Computed values

When SiO2 (amorphous) is measured, the ionisation energy is 9.4 eV. Calculations on the (100) surface plane of stishovite (SiO2) (12.7 Å film) with r²SCAN yield a VBM depth below vacuum of 8.97 eV. Calculations on Cd3HgSTe3 in P3m1, trigonal with LDA yield a bulk modulus B0 of 48 GPa. With HSE06@PBE, we obtain for the Ga3PAs2 (100) surface in Pmn2_1, orthorhombic (4.0 Å film) a calculated direct gap Eg,dir of 2.507 eV. Calculations on an ultrathin sheet of BiSbTe3 in P2/m, monoclinic (1 layer) with PBE+D3 yield a CBM depth below vacuum of 4.26 eV. With GGA-PBEsol, we obtain for ordered NiGe0.25Si0.75 in Pmm2, orthorhombic a density of states within about 0.4 eV of the Fermi energy of 0.296 states/eV per atom. Calculations on TaW2ZrSeS7 in Pm with PBE+D3(BJ) yield a formation energy of -1.02 eV atom⁻¹. With MACE-MPA-0 (machine-learned potential), we obtain for the point defect Sn_Ga (site 2 of 4) in ordered GaSe0.75S0.25 in P3m1, trigonal (1 in 16) (remark: doubtful: it includes the strain energy of another functional's geometry) a substitution energy E_sub of 0.88 eV. Measurements on undoped GaP (zincblende, F-43m) find a band gap of 2.27 eV (300 K, indirect). Calculations on the point defect As_P in cubic GaP (1 in 16) with PBEsol+D3(BJ) yield a calculated max. energy gap near EF of 1.443 eV and a calculated occupied-unoccupied gap of 1.443 eV.